LaAgTeSe [P21/c, No. 14] was studied in r2SCAN+rVV10, where its elastic modulus c11 equals 72.7 GPa, its elastic modulus c12 equals 38.8 GPa, its elastic modulus c13 equals 45.2 GPa, its elastic modulus c22 equals 102 GPa, its elastic modulus c23 equals 48.9 GPa and its elastic modulus c33 equals 82.5 GPa.
CsLiN2H4S2O6 [P-1, No. 2] was studied in DFT-r2SCAN, where its abs(CQ) for Li equals 0.054 MHz and its Li NQR frequency ν_NQR (highest line) equals 0.027 MHz.
YFe2Co2 [I4/mmm, No. 139] was studied in DFT-r2SCAN, where its abs(CQ) for Co equals 24.4 MHz and its Co NQR frequency ν_NQR (highest line) equals 5.24 MHz.
Within DFT-HSE06, HgMnGa4Se8 [C2, No. 5] is found to have a calculated Eg (direct) of 2.16 eV and a calculated band gap with SOC of 2.06 eV.
CaSn2P2 [P63/mmc, No. 194] was studied in r2SCAN+rVV10, where its hole effective mass mh* in the (001) plane equals 0.77 mₑ and its hole effective mass along [001] equals 0.15 mₑ.
Within DFT-r2SCAN, NdIr4B4 [P42/n, No. 86] is found to have a zz component of the B electric-field-gradient tensor in its principal axis system of 1.34 ×10²¹ V/m², a η of the EFG at B of 0.69, an abs(CQ) for B of 1.31 MHz and a B NQR frequency ν_NQR (highest line) of 0.706 MHz.
Within r2SCAN+rVV10 shifted to the HSE06 gap, NaIn2PuBr6 [R3, No. 146] is found to have a static refractive index n(0) of 1.89, an optical dielectric constant of 3.57, a n at 589 nm of 1.94, a long-wavelength Δn of 0.032, an optical birefringence at 589 nm of 0.036 and an Abbe coefficient of 26.
Within DFT-r2SCAN, Mg3Zn4Ga2 [C2/m] is found to have a mean imaginary part of the interband dielectric function from 800 to 2500 nm of 46.
TbCuS2 [P21/c, No. 14] was studied in DFT-r2SCAN, where its E_form equals -1.6 eV per atom.
Within DFT-r2SCAN, CuCd(SeO3)2 [P21/c] is found to have an E_form of -1.0 eV per atom.
Within DFT-r2SCAN, SrZn3Ti4O12 [Im-3, No. 204] is found to have a bulk modulus B0 of 219 GPa.
Within r2SCAN+U+rVV10, Cd3MnBr8 [R-3m, No. 166] is found to have a mean atomic volume of 28 Å3/atom.
K2C3O5N4 [P21/c, No. 14] was studied in r2SCAN shifted to the HSE06 gap, where its refractive index (589 nm, 29° from c) equals 1.53, its index of refraction for b-polarized light (589 nm) equals 2.14 and its refractive index at 589 nm in a direction 46° from the a axis equals 2.64.
Within DFT-r2SCAN, Mg2PdGa3 [P63/mmc, No. 194] is found to have a ρλ figure of merit along the worst transport axis of 17.1 ×10⁻¹⁶ Ω m².
Within r2SCAN+rVV10, NbSe2 [P63/mmc] is found to have a magnetic moment of 0.0 Bohr magnetons per atom.
Within r2SCAN+U, In3CrF6 [P4/mnc] is found to have a band gap pressure coefficient of -150 meV/GPa, a calculated dE_g/d ln V of 6.45 eV, a calculated dE_g^dir/d ln V of 3.28 eV, a logarithmic volume derivative of the magnetic moment of 0.00 and a bulk modulus of 42.9 GPa.